First-principles data

gaseous ReI4 | PBE0-D3(BJ) (remark: a ground state's spin is unsure) | d_Re-I (central atom-ligand bond) 2.559 angstrom | q_IAO of the central Re 0.67 e | QTAIM atomic charge q(Re) at the central atom 0.96 e
gas-phase F⁺ formation via e⁻ + ReF → Re + F⁺ + 2e⁻ | r2SCAN-D4//ωB97X-D3(BJ) (remark: not checked against measurements; includes a large, rough spin-orbit shift; a ground state's spin is unsure) | thermochemical reaction threshold ΔE(0 K) 22.26 eV
unsupported 6-cation-layer Hf0.5Zr0.5O2 (101) slab cleaved from the tetragonal P42/nmc phase, indexed on a 3.6 × 3.6 × 5.2 Å cell, Hf and Zr in alternate planes, bare, doped with 2 N for O and 1 O vacancy per 45 Å² cell, dopants in the middle layers | r2SCAN+rVV10 (remark: not checked against measurements; the doped film is only metastable; the k-mesh can miss a band edge) | higher of the two faces' vacuum levels minus the valence band edge energy 6.84 eV | ionization energy of the surface with the lower vacuum level 6.35 eV | electron affinity (EA) at the higher-vacuum-level face 3.15 eV | lower-vacuum-level-side electron affinity 2.66 eV | calculated energy gap (counting any surface states) 3.69 eV
amorphous oxide with a metal composition of In:Ga:Zn = 1:4:1, H atom (neighbours Ga at 1.53 Å (which has 4 O); nearest O at 2.70 and 2.73 Å; H at 2.10 Å) at an O vacancy holding two H (charge 0; as two H on metals; the missing O was bonded to 1 In and 2 Ga; nearest metals Ga at 2.1 Å, Ga at 2.4 Å, In at 2.5 Å, Ga at 2.9 Å and Ga at 3.3 Å) | r2SCAN meta-GGA (remark: such values missed their lab check, which had only other elements; a learned potential made the glass) | ²H C_Q 0.083 MHz | asymmetry parameter η of the electric field gradient tensor 0.04
gas-phase metathesis of AlF3 with SiH3N(CH3)2 to form Al(N(CH3)2)F2 and SiH3F | ωB97X-D3(BJ) | Al–N internuclear separation for the new bond in the first-listed product 1.75 angstrom | Mayer bond order between the newly bonded Al and N atoms in the first product 1.23 | charge on Al in the first product from Hirshfeld population analysis 0.73 e | newly formed Si–F bond distance in product 2 1.61 angstrom | BO_Mayer(Si–F) of the new bond in product 2 1.06 | Hirshfeld charge of the silicon atom in the second product 0.43 e
In_Al defect near the interface between amorphous Al2O3 and the amorphous InGaZn4O7 beneath it, 0.9 Å into the amorphous Al2O3 from interface 1, at a site bonded to 4 O | HSE06 hybrid DFT (remark: one site in one model; the glass itself may hold the carrier; not converged with the cell's size; this method missed its lab check; includes rebonding) | energy of the vertical +1 → 0 charge transition level measured from the valence band edge of amorphous InGaZn4O7 2.41 eV | Franck-Condon relaxation energy in charge state 0 after the vertical transition from +1 2.07 eV | ΔQ = (Σ mi ΔR_i²)^½ between charge states +1 and 0 16.4 amu^½ Å
gaseous SbO2(OH), name: hydroxodioxoantimony | CCSD(T)//ωB97X-D3(BJ) (remark: not checked against measurements) | vertical IP 11.45 eV | adiabatic ionisation energy 10.94 eV | E(neutral) − E(anion) with both at the neutral equilibrium geometry 1.51 eV | AEA 2.84 eV | VDE of the anion 3.87 eV
loss of H⁺ from [Zn(C6H5N3)(H2O)5]²⁺ to form [Zn(C6H4N3)(H2O)5]⁺ in aqueous solution, ligand, in any protonation state: benzotriazole | LC-ωPBE-D3(BJ)/SMD//B3LYP-D4 with no outer waters and a literature proton hydration energy (remark: the same calculation in ωB97M-V/SMD missed its lab check; the method's mean absolute error on like measurements is 4.1 log units) | −log Ka at 25 °C 7.6
bare (111) facet of bixbyite-structured Y2O3, etch step HF(g) → F (on 3 Y) + H (on 1 O) (HF splitting its H-F bond, starting over Y and O), 1.94 nm² cell | r2SCAN+rVV10 (remark: not checked against measurements; no saddle was found) | transition-state energy relative to the initial state of the path 0.00 eV
Mo5Si3 (No. 140), Mo vacancy (VMo) | DFT (PBEsol) (remark: the same calculation in r2SCAN missed its lab check on diffusion in compounds) | migration energy Em (∥ c) 2.05 eV | Q∥c (formation plus migration), stoichiometric crystal at 300 °C 3.21 eV
antipolar orthorhombic (Pbca) Hf0.5Zr0.5O2 with Gd on 6.25% of the cation sites and compensating vacancies on 1.56% of the O sites, clamped to the polar phase's (001) plane at +1% biaxial strain, in its own lowest orientation, one quasi-random Hf15Zr15Gd2O63 cell | r2SCAN meta-GGA (remark: not checked against measurements; 4f levels left out) | calculated energy gap (counting any defect levels) 4.04 eV
Cu3Al (No. 59), V_Cu–V_Al complex, with the a axis shorter than b | RPBE (remark: the same calculation in r2SCAN missed its lab check on diffusion in compounds; its lowest form is 2 × Cu vacancy plus Cu on Al's site; a lower path may exist) | Em (∥ b) from the lowest metastable minimum on the path 0.73 eV | activated-state energy for defect transport in the b direction, measured from the unreconstructed structure 0.73 eV | migration energy Em (∥ c) 0.87 eV | Q∥c (formation plus migration), stoichiometric crystal at 300 °C 2.90 eV | migration barrier along the c axis relative to the lowest metastable state on the path 0.74 eV | Esp − E_unrec (∥ c), saddle point minus unreconstructed defect 0.78 eV
low-density a-InGaZnO4 (ρ = 4.75 g/cm³), O atom (bonded to 2 In, 1 Ga and 1 Zn; 3.63 Å from the defect) at an O vacancy (charge +2; the missing O was bonded to 3 In and 1 Ga; nearest metals In at 2.0 Å, Ga at 2.2 Å, In at 2.4 Å, In at 2.8 Å and Zn at 3.5 Å) | r2SCAN meta-GGA (remark: such values missed their lab check; a learned potential made the glass; the sign means little, as η is near 1) | C_Q(¹⁷O) 2.47 MHz | asymmetry parameter η of the electric field gradient tensor 0.98
clean Mo(110) surface, surface Mo atom (bonded to 10 Mo, and to Cl of the adsorbate; level with the adsorbate-free surface's top heavy atom; one of 5 alike) beside reacted TaCl5 (split into Cl3Ta (on Mo) and 2 × Cl (on Mo)), coverage 0.89 per nm² | r2SCAN on r2SCAN+rVV10 geometries (remark: other products may be lower) | ground-state Bader charge of Mo 0.11 e | q_Bader(Mo) with the core hole (hole charge included) -0.32 e | initial-state Mo 3d5/2 CLS range over like atoms (max − min) 0.06 eV
Gd,Ge-codoped polar orthorhombic (Pca2_1) ZrO2 with Gd on 6.25% and Ge on 3.12% of the cation sites and compensating vacancies on 1.56% of the O sites, stress-free, one quasi-random Zr29Gd2GeO63 cell, single domain, axis 1 the long one and 3 along the polarization as counted from fluorite | r2SCAN meta-GGA (remark: not checked against measurements; functionals disagree widely) | 33 component of the piezoelectric strain tensor d -0.8 pm/V | d33,f piezo coefficient of a clamped thin film (c-axis direction) -2.30 pm/V
clean Cu(111) surface, one impact of a neutral 15 eV Ar atom, incident along the normal, on a line that passes 0.71 Å from Cu at the top and 1.90 Å from Cu at the top, slab at 0 K, depths below the host's highest atom, negative above it | r2SCAN molecular dynamics (remark: one trajectory, not a mean) | depth of the projectile at t = 53 fs -1.17 angstrom | depth of the projectile at t = 70.6 fs -1.59 angstrom | depth of the projectile at t = 86.8 fs -2.14 angstrom | depth of the projectile at t = 102.3 fs -2.70 angstrom | depth of the projectile at t = 117.5 fs -3.27 angstrom | depth of the projectile at t = 132.7 fs -3.83 angstrom
180° wall between polar domains on the (10-10) plane of wurtzite CdSe, the zigzag inversion boundary IDB*, at +3% biaxial strain across the polar axis | DFT (PBEsol) (remark: not checked against measurements) | domain wall formation energy per unit area 69.7 mJ/m² | domain-wall migration barrier per unit area 138.0 mJ/m² | polarisation difference between the two domains separated by the wall 90.6 μC/cm2
one Sc atom filling a monovacancy 4.4 Å beneath the Ir(111) surface | rev-vdW-DF2 (remark: this method missed its lab check on pure metals) | substitution energy of Sc for Ir relative to bulk Sc and bulk Ir -2.12 eV
gaseous Ru(Me-amd)(CO)2, name: dicarbonyl(N,N'-dimethylacetamidinato)ruthenium | PBE0-D3(BJ)//ωB97X-D3(BJ) (remark: not checked against measurements) | vertical IP 7.21 eV | E(neutral) − E(anion) with both at the neutral equilibrium geometry 1.37 eV | AEA 1.56 eV | VDE of the anion 1.79 eV
bare RuAl(110) surface, C atom (in C2H5Ga; bonded to 3 H and C) of reacted GaEt3 (split into C2H5Ga (on Al and Ru) and 2 × C2H5 (on Ru)), coverage 1.00 per nm² | PBEsol ΔSCF on r2SCAN+rVV10 geometries (remark: its lab check passed, but had no case like this; other products may be lower; the hole is probably overscreened in this small cell; a charge-transfer final state, so the main line may lie higher) | C 1s BE (vs. EF, one-point calibration to experiment) 285.04 eV
ZnF2(110) slab, ligand transfer F* + HBr → Br* + HF, which hands Br to a top Zn atom (originally bonded to 5 F), 1.65 nm² cell | r2SCAN+rVV10 | ZPE correction to the reaction energy (separated reactants → separated products) 0.05 eV
OH-covered a-SiO2 with 4.1 OH nm⁻², reaction O-SiH(NMe2)2* → O-SiH(NMeCH2)* + HNMe2 (hydrogen transfer between ligands; following O-H* + SiH(NMe2)3 → O-SiH(NMe2)2* + HNMe2; the grafted Si is bonded to one O of the surface), 1.45 nm² cell | r2SCAN+rVV10 (remark: not checked against measurements; one patch of a glass that a learned potential made; other bonds change too) | net reaction energy to the desorbed, separated products 2.90 eV | ΔEr to the adsorbed product state, prior to desorption 1.44 eV | energy of desorption of the gaseous product 1.46 eV
gaseous VS, name: vanadium monosulfide | ωB97M-V//ωB97X-D3(BJ) (remark: not checked against measurements; spin-contaminated) | vertical IP 7.57 eV | adiabatic ionisation energy 7.55 eV | E(neutral) − E(anion) with both at the neutral equilibrium geometry 1.30 eV
amorphous In-Zn mixed oxide with a molar In-to-Zn ratio of 1:3, O atom (bonded to 1 In and 3 Zn; 3.56 Å from the defect) at interstitial H (charge +1; as a hydroxyl; nearest metals Zn at 2.3 Å, Zn at 2.4 Å, Zn at 2.4 Å, Zn at 2.6 Å and Zn at 2.6 Å) | HSE06 on r2SCAN geometries (remark: such values missed their lab check; a learned potential made the glass) | C_Q(¹⁷O) -2.36 MHz